Calculated properties

According to r2SCAN, the SnSc2N (11-20) surface (space group P6_3/mmc) (t_film = 8.2 Å) has an electronic density of states near the Fermi level (within about 0.2 eV) of 0.559 states/eV per atom.
According to r2SCAN+rVV10, the (001) surface of TiCo (space group Cmcm) (4.0 Å film) has an electronic density of states near the Fermi level (within about 0.2 eV) of 0.905 states/eV per atom.
At the r2SCAN+SOC level, the (110) surface of HfZr4C4N (space group I4/mmm) (9.3 Å film) shows an electronic density of states near the Fermi level (within about 0.2 eV) of 0.157 states/eV per atom.
According to HSE06, the SnLa4Se3 (100) surface (space group I4/mmm) (t_film = 9.2 Å) (remark: doubtful) has an electronic density of states near the Fermi level (within about 0.2 eV) of 0.265 states/eV per atom.
At the HISS level, a (110) slab of GaRuMg (~14 Å thick) shows an electronic density of states near the Fermi level (within about 0.2 eV) of 0.324 states/eV per atom.
According to HSE06, the Ni2Pd3 (110) surface (space group C2/c) (t_film = 8.2 Å) has an electronic density of states near the Fermi level (within about 0.2 eV) of 0.307 states/eV per atom, a spin polarization near the Fermi level of -34.71 % and a maximum site-projected spin moment of 1.550 μ_B.
At the HSE06 level, a (101) slab of Al4Rh5Zr (~9 Å thick, indexed on the ordered crystal's axes, outermost Al replaced by Ga) shows an electronic density of states near the Fermi level (within about 0.2 eV) of 0.311 states/eV per atom.
At the PBEsol level, Nb4Mo3Cr (space group P4/mmm) shows an electronic density of states near the Fermi level (within about 0.2 eV) of 0.703 states/eV per atom, a shear modulus (VRH average) of 77.97 GPa, an isotropic Young's modulus in the Voigt–Reuss–Hill (VRH) scheme of 210.0 GPa, a C11 of 397.9 GPa, a C12 of 139.1 GPa and a C13 of 145.2 GPa.
According to HSE06, the Cu2BaP2 (100) surface (space group P4/nmm) (t_film = 6.3 Å) has an electronic density of states near the Fermi level (within about 0.2 eV) of 0.403 states/eV per atom.
According to MVS, the Y3Sb2S (10-10) surface (space group P-3m1) (t_film = 14.4 Å) (remark: doubtful) has an electronic density of states near the Fermi level (within about 0.2 eV) of 0.359 states/eV per atom.
At the r2SCAN+SOC level, the Zn3Ta (0001) surface (space group P6_3/mmc) (t_film = 11.1 Å) shows an electronic density of states near the Fermi level (within about 0.2 eV) of 0.555 states/eV per atom.
According to HSE06, TbIrSi3 (space group I4mm) (remark: doubtful: the run may have ended in a false, metastable or unconverged electronic or spin state) has an electronic density of states near the Fermi level (within about 0.2 eV) of 0.948 states/eV per atom, a spin polarization near the Fermi level of -78.10 % and a maximum site-projected spin moment of 5.902 μ_B.
At the HSE06 level, a (110) film of Ta3MnRu2 (about 9 Å thick) (remark: doubtful) shows an electronic density of states near the Fermi level (within about 0.2 eV) of 0.543 states/eV per atom.
At the HSE06 level, the AgPdLa2Ge2 (11-20) surface (space group P-6m2) (t_film = 6.6 Å) shows an electronic density of states near the Fermi level (within about 0.2 eV) of 0.612 states/eV per atom.
According to TM, the (110) surface of TiPt2Cu (space group P4/mmm) (6.8 Å film) has an electronic density of states near the Fermi level (within about 0.2 eV) of 0.431 states/eV per atom.
At the PBEsol level, the Co4Ir (100) surface (space group I4/m) (t_film = 8.4 Å) shows an electronic density of states near the Fermi level (within about 0.2 eV) of 1.491 states/eV per atom, a spin polarization near the Fermi level of -31.01 % and a maximum site-projected spin moment of 1.876 μ_B.
According to vdW-DF-cx, the Pd3Ir (100) surface (space group I4/mmm) (t_film = 7.8 Å) has an electronic density of states near the Fermi level (within about 0.2 eV) of 1.588 states/eV per atom.
According to PBEsol, the (010) surface of LaRu2B2 (space group Fddd) (9.1 Å film) has an electronic density of states near the Fermi level (within about 0.2 eV) of 0.612 states/eV per atom.
At the optB88-vdW level, the Sn2Zn2SrBa (11-20) surface (space group P-3m1) (t_film = 9.2 Å) shows an electronic density of states near the Fermi level (within about 0.2 eV) of 0.224 states/eV per atom.
According to HLE17, a (001) slab of Al2IrSc (thickness: approx. 14 Å, indexing: ordered cell) has an electronic density of states near the Fermi level (within about 0.2 eV) of 0.589 states/eV per atom.
According to r2SCAN, MnNb2Ta2 (space group I4/mmm) has an electronic density of states near the Fermi level (within about 0.2 eV) of 0.784 states/eV per atom.
According to HSEsol, the Au2MgCa (11-20) surface (space group R-3m) (t_film = 11.6 Å) has an electronic density of states near the Fermi level (within about 0.2 eV) of 0.327 states/eV per atom.
At the PBEsol level, the (10-10) surface of TiPo (space group P63/mmc) (12.9 Å film) shows an electronic density of states near the Fermi level (within about 0.2 eV) of 0.937 states/eV per atom.
According to mTASK, the (001) surface of SrMg2Ag (space group Cmcm) (16.9 Å film) has an electronic density of states near the Fermi level (within about 0.2 eV) of 0.390 states/eV per atom.